First-principles data

* Mn5Fe5B4Si2 in Cm, monoclinic, under biaxial strain of -2% in the (001) plane: GGA-PBEsol electronic density of states near the Fermi level (within about 0.4 eV) 0.894 states/eV per atom, spin polarization near the Fermi level -5.21 %, largest atomic spin magnetic moment 1.669 Bohr magnetons, strain energy 9.775 meV/atom, ⟨σ_∥⟩ (tension positive) -8.094 GPa
* zirconium vanadium phosphide ZrVP in Pnma, orthorhombic, under biaxial strain of -1.5% in the (100) plane: GGA-PBE electronic density of states near the Fermi level (within about 0.4 eV) 0.498 states/eV per atom
* CuMnSb in I-4m2: GGA-PBE electronic density of states near the Fermi level (within about 0.4 eV) 0.373 states/eV per atom, largest atomic spin magnetic moment 3.826 Bohr magnetons; vs experiment: CuMnSb (cubic, F-43m): ordered moment = 3.9 μB (for Mn, 4.2 K)
* WMo3SeTe7 in Pm, monoclinic, under biaxial strain of +2.4% in the (001) plane: r2SCAN+D3(BJ) electronic density of states near the Fermi level (within about 0.4 eV) 0.341 states/eV per atom, ⟨σ_∥⟩ (tension positive) 3.464 GPa
* ZrCo6Ge6 in P6/mmm, +3% biaxial strain in the (0001) plane: PW91 electronic density of states near the Fermi level (within about 0.4 eV) 0.782 states/eV per atom
* WNb3Se7Te in P3m1, trigonal, under biaxial strain of -0.75% in the (0001) plane: GFN1-xTB (tight binding) electronic density of states near the Fermi level (within about 0.4 eV) 0.843 states/eV per atom, strain energy 0.469 meV/atom, ⟨σ_∥⟩ (tension positive) -0.779 GPa
* chromium nitride CrN in I4/mmm, tetragonal: GGA-PBE (remark: doubtful) electronic density of states near the Fermi level (within about 0.4 eV) 0.552 states/eV per atom
* Cu6Al5 in C2/c, +3% biaxial strain in the (001) plane: LDA electronic density of states near the Fermi level (within about 0.4 eV) 0.331 states/eV per atom
* cobalt iridium silicide Co3IrSi8 in C2/m, monoclinic: RPBE electronic density of states near the Fermi level (within about 0.4 eV) 0.351 states/eV per atom
* Li2AgGe in R-3m, at 6 GPa: GGA-PBE electronic density of states near the Fermi level (within about 0.4 eV) 0.180 states/eV per atom
* RuRh2Ni3Al6 intermetallic in Pmm2, orthorhombic: GGA-PBEsol electronic density of states near the Fermi level (within about 0.4 eV) 0.417 states/eV per atom
* Pb2Ge2SSe7 in Cm, monoclinic: r2SCAN+rVV10 electronic density of states near the Fermi level (within about 0.4 eV) 0.305 states/eV per atom
* Zr2Fe3Ge in P63/mmc: LAK electronic density of states near the Fermi level (within about 0.4 eV) 0.479 states/eV per atom, spin polarization near the Fermi level -6.38 %, largest atomic spin magnetic moment 2.496 Bohr magnetons
* Sn7Ge2Si7 in P3m1, at 2 GPa: GGA-PBEsol electronic density of states near the Fermi level (within about 0.4 eV) 0.172 states/eV per atom
* Al3B5As8 in Cm, -1% biaxial strain in the (010) plane: r²SCAN electronic density of states near the Fermi level (within about 0.4 eV) 0.053 states/eV per atom, strain energy 2.578 meV/atom, ⟨σ_∥⟩ (tension positive) -2.408 GPa
* zirconium titanium nitride ZrTi2N3 in P-3m1, trigonal, ordering with P-3m1 symmetry, 33% of pairs unlike: vdW-DF-cx electronic density of states near the Fermi level (within about 0.4 eV) 0.373 states/eV per atom
* tantalum tungsten vanadium carbide Ta2W3VC6 in Cm, monoclinic: GGA-PBE electronic density of states near the Fermi level (within about 0.4 eV) 0.535 states/eV per atom
* WMoZn12 intermetallic in R-3m, rhombohedral, under biaxial strain of -4.5% in the (0001) plane: GGA-PBEsol (remark: doubtful) electronic density of states near the Fermi level (within about 0.4 eV) 0.364 states/eV per atom
* Co2Al9 intermetallic in P2_1/c, monoclinic, at the lattice parameters of Ir2Al9: r2SCAN+rVV10 electronic density of states near the Fermi level (within about 0.4 eV) 0.273 states/eV per atom
* hafnium niobium oxide Hf3NbO8 in P-4m2, tetragonal: LDA electronic density of states near the Fermi level (within about 0.4 eV) 0.258 states/eV per atom
* TaNbAl6 in C2/m, +2.4% uniaxial strain along [001]: GGA-PBEsol electronic density of states near the Fermi level (within about 0.4 eV) 0.177 states/eV per atom, strain energy 6.866 meV/atom, uniaxial stress σ (positive in tension) 5.820 GPa
* chromium niobium nitride CrNbN2 in Fd-3m, cubic: r²SCAN electronic density of states near the Fermi level (within about 0.4 eV) 0.428 states/eV per atom, spin polarization near the Fermi level 23.49 %, largest atomic spin magnetic moment 2.618 Bohr magnetons
* barium yttrium copper oxide Ba2YCu3O8 in P4/mmm, tetragonal, pressurized to 2 GPa: r²SCAN electronic density of states near the Fermi level (within about 0.4 eV) 0.439 states/eV per atom
* hafnium silicide HfSi in Pnma, orthorhombic, at the lattice parameters of PtSi: GGA-PBE electronic density of states near the Fermi level (within about 0.4 eV) 0.330 states/eV per atom